{"formula": "Mo₃(PO₄)₄", "sg": "P2₁/c, #14", "xc": "r2SCAN+U", "effective density of states in the valence band at 300 K [per cm³]": 1.5e+20, "energy offset ΔE to the next same-spin valence band [eV]": 0.00, "absolute VBM↑–VBM↓ separation [eV]": 1.65}
{"formula": "C7H7Cl2CuNO", "sg": "P-1", "xc": "r2SCAN+rVV10", "effective density of states in the valence band at 300 K [per cm³]": 8.4e+20, "energy offset ΔE to the next same-spin valence band [eV]": 0.00, "absolute VBM↑–VBM↓ separation [eV]": 0.02}
{"formula": "monoclinic gadolinium tungstate", "xc": "r2SCAN", "effective density of states in the valence band at 300 K [per cm³]": 5e+20, "energy offset ΔE to the next same-spin valence band [eV]": 0.00, "absolute VBM↑–VBM↓ separation [eV]": 0.01}
{"formula": "NbVO4", "sg": "C2221", "xc": "r2SCAN+U", "effective density of states in the valence band at 300 K [per cm³]": 2.7e+19, "energy offset ΔE to the next same-spin valence band [eV]": 0.00, "absolute VBM↑–VBM↓ separation [eV]": 2.45}
{"formula": "C₆H₂₆As₂Mn₃N₈S₆", "sg": "P1̄, #2", "xc": "r2SCAN+rVV10", "effective density of states in the valence band at 300 K [per cm³]": 7.8e+19, "energy offset ΔE to the next same-spin valence band [eV]": 0.08, "absolute VBM↑–VBM↓ separation [eV]": 0.44}
{"formula": "UOCl2", "sg": "Pbam", "xc": "r2SCAN+U", "effective density of states in the valence band at 300 K [per cm³]": 1.3e+21, "energy offset ΔE to the next same-spin valence band [eV]": 0.00, "absolute VBM↑–VBM↓ separation [eV]": 1.32}
{"formula": "Ca2CrWO6", "sg": "P-1", "xc": "r2SCAN+U", "effective density of states in the valence band at 300 K [per cm³]": 3.2e+20, "energy offset ΔE to the next same-spin valence band [eV]": 0.01, "absolute VBM↑–VBM↓ separation [eV]": 1.32}
{"formula": "CsTi(SO₄)₂", "sg": "P1̄, #2", "xc": "r2SCAN+U", "effective density of states in the valence band at 300 K [per cm³]": 6.2e+20, "energy offset ΔE to the next same-spin valence band [eV]": 2.30, "absolute VBM↑–VBM↓ separation [eV]": 2.37}
{"formula": "MnCrTi(PO₄)₃", "sg": "R3c, #161", "xc": "r2SCAN+U", "effective density of states in the valence band at 300 K [per cm³]": 3.9e+20, "energy offset ΔE to the next same-spin valence band [eV]": 0.00, "absolute VBM↑–VBM↓ separation [eV]": 0.33}
{"formula": "MnFe₅(PO₄)₆", "sg": "P1, #1", "xc": "r2SCAN+U", "effective density of states in the valence band at 300 K [per cm³]": 3e+20, "energy offset ΔE to the next same-spin valence band [eV]": 0.65, "absolute VBM↑–VBM↓ separation [eV]": 0.72}
{"formula": "SnNbF6", "sg": "C2/m", "xc": "r2SCAN", "effective density of states in the valence band at 300 K [per cm³]": 8.2e+20, "energy offset ΔE to the next same-spin valence band [eV]": 2.74, "absolute VBM↑–VBM↓ separation [eV]": 2.78}
{"formula": "CsCr(SO₄)₂", "sg": "P3̄, #147", "xc": "r2SCAN+U", "effective density of states in the valence band at 300 K [per cm³]": 1.2e+21, "energy offset ΔE to the next same-spin valence band [eV]": 0.15, "absolute VBM↑–VBM↓ separation [eV]": 0.72}
{"formula": "LaAg2MnCl8", "sg": "P-1", "xc": "r2SCAN+U+rVV10", "effective density of states in the valence band at 300 K [per cm³]": 1.2e+20, "energy offset ΔE to the next same-spin valence band [eV]": 0.02, "absolute VBM↑–VBM↓ separation [eV]": 0.06}
{"formula": "K2NpBr6", "sg": "P-31m", "xc": "r2SCAN+rVV10", "effective density of states in the valence band at 300 K [per cm³]": 6.4e+20, "energy offset ΔE to the next same-spin valence band [eV]": 0.00, "absolute VBM↑–VBM↓ separation [eV]": 0.66}
{"formula": "Cs3NbCl7", "sg": "P4/mbm", "xc": "r2SCAN+rVV10", "effective density of states in the valence band at 300 K [per cm³]": 6.5e+20, "energy offset ΔE to the next same-spin valence band [eV]": 0.00, "absolute VBM↑–VBM↓ separation [eV]": 1.77}
{"formula": "TlAmBr₃", "sg": "Cmcm, #63", "xc": "r2SCAN+rVV10", "effective density of states in the valence band at 300 K [per cm³]": 6.9e+20, "energy offset ΔE to the next same-spin valence band [eV]": 0.00}
{"formula": "copper(II) metavanadate", "sg": "P1̄, #2", "xc": "r2SCAN", "effective density of states in the valence band at 300 K [per cm³]": 3.9e+20, "energy offset ΔE to the next same-spin valence band [eV]": 0.54, "absolute VBM↑–VBM↓ separation [eV]": 0.28}
{"formula": "Cs₂EuSnCl₆", "sg": "Fm3̄m, #225", "xc": "r2SCAN+rVV10", "effective density of states in the valence band at 300 K [per cm³]": 2.8e+21, "energy offset ΔE to the next same-spin valence band [eV]": 0.00, "absolute VBM↑–VBM↓ separation [eV]": 2.63}
{"formula": "Eu(SH)I", "sg": "P6₃mc, #186", "xc": "r2SCAN+rVV10", "effective density of states in the valence band at 300 K [per cm³]": 3.5e+21, "energy offset ΔE to the next same-spin valence band [eV]": 0.00, "absolute VBM↑–VBM↓ separation [eV]": 2.96}
{"formula": "AcPaMo2O8", "sg": "I-4", "xc": "r2SCAN+U", "effective density of states in the valence band at 300 K [per cm³]": 5.5e+20, "energy offset ΔE to the next same-spin valence band [eV]": 0.20, "absolute VBM↑–VBM↓ separation [eV]": 1.87}
{"formula": "La₃BeVS₇", "sg": "P6₃, #173", "xc": "r2SCAN", "effective density of states in the valence band at 300 K [per cm³]": 1.8e+20, "energy offset ΔE to the next same-spin valence band [eV]": 0.03, "absolute VBM↑–VBM↓ separation [eV]": 0.30}
{"formula": "ZnVP₂O₇", "sg": "P1̄, #2", "xc": "r2SCAN+U", "effective density of states in the valence band at 300 K [per cm³]": 1.3e+21, "energy offset ΔE to the next same-spin valence band [eV]": 0.00}
{"formula": "Tl2Cu3RuF12", "sg": "C2/m", "xc": "r2SCAN", "effective density of states in the valence band at 300 K [per cm³]": 1.2e+21, "energy offset ΔE to the next same-spin valence band [eV]": 0.70, "absolute VBM↑–VBM↓ separation [eV]": 0.49}
{"formula": "CuMn2(PO4)3", "sg": "P-1", "xc": "r2SCAN+U", "effective density of states in the valence band at 300 K [per cm³]": 8.3e+20, "energy offset ΔE to the next same-spin valence band [eV]": 0.09, "absolute VBM↑–VBM↓ separation [eV]": 0.49}